Simulation summary

gas-phase reaction CdF2 → CdF + F
functional: PBE0-D3(BJ)
bond dissociation enthalpy at 298 K: 416.7 kJ/mol
reaction entropy at 298 K and 1 bar: 138 J/(mol K)

oxidation of the Si-Si bond in the silicon cluster model SiH(SiH₃)₂-SiH₃ by HOCl in aqueous solution, 3 additional explicit water molecules, 1 M etchant, single-step oxidation
functional: ωB97M-V/C-PCM//B3LYP-D4
remark: this method missed its lab check
Gibbs energy barrier at 25 °C (largest rise from the reactants or any minimum reached first): 119.3 kJ/mol
log10 of the Eyring rate per bond in s⁻¹ (25 °C, 1 mol/L of etchant): -8.1

bare Ge(100) in the p(2×2) buckled-dimer reconstruction, O atom (bonded to Mo, and to Ge of the surface) of intact adsorbed MoO2Cl2, surface concentration Γ = 0.78 nm⁻²
functional: r2SCAN ΔSCF on r2SCAN+rVV10 geometries
remark: not checked against measurements
initial-state part of the O 1s shift (relative to O bonded to Mo in gaseous MoO2Cl2): -0.20 eV

third transition state in the aqueous oxidation of the Si-Si bond of SiH2(OH)-Si(SiH3)3 (a cluster model of silicon) by H2O2, 3 further explicit waters, etchant at 1 mol/L, multistep oxidation; at this point: Si-O forms, Si-Si breaks, O-O breaks and H transfer
functional: ωB97M-V/SMD//B3LYP-D4
Si-Si Wiberg bond order (bond to the leaving group): 0.65
intrinsic atomic orbital charge on the central Si: 1.04 e
intrinsic atomic orbital charge on the leaving Si: -0.19 e

4H-SiC, Ga-on-C substitution, hexagonal C position in the 4H lattice, charge q = +1, 2 unpaired e⁻, free-carrier scattering omitted, defects at 1E20/cm3
functional: HSE06 (partly with r2SCAN force constants) + T-matrix and Boltzmann transport
remark: the same calculation in r2SCAN missed its lab check on dopants that give free carriers; the defect's scattering is probably a little low; leaves out scattering by the defect's spin or reorientation; from a small supercell, whose images affect the defect strongly
mean phonon-defect scattering rate (2 THz): 1.4 ns⁻¹
mean phonon-defect scattering rate (3 THz): 14 ns⁻¹
mean phonon-defect scattering rate (4 THz): 420 ns⁻¹
mean phonon-defect scattering rate (6 THz): 200 ns⁻¹
mean phonon-defect scattering rate (8 THz): 200 ns⁻¹
mean phonon-defect scattering rate (12 THz): 140 ns⁻¹

gas-phase reaction Ta(NtBu)(NMe2)3 + H2 → Ta(NtBu)H(NMe2)2 + HNMe2
functional: PBE0-D3(BJ)
remark: not checked against measurements
reaction enthalpy at 298 K: 79.3 kJ/mol
reaction entropy at 298 K and 1 bar: 72 J/(mol K)

clean Si(111)-2×2 with adatoms, band of the rock of SiH3 bonded to Si (4 modes per cell) at the reacting site after the step Si2H6(g) → SiH3* + SiH3* (at an adatom and the nearest rest atom (bare Si and bare Si)), cell area 1.5 nm²
functional: rev-vdW-DF2
remark: the product may have lower forms
harmonic wavenumber (intensity-weighted mean): 479 cm-1

rhombohedral LaAlO₃ [R-3c], Sb-on-La substitution
functional: DD-RSH-CAM
remark: r2SCAN misplaces the host's 4f levels; the host's gap may be too wide
transition level above valence band (+2/0): 2.20 eV
transition level below conduction band (+2/0): 4.19 eV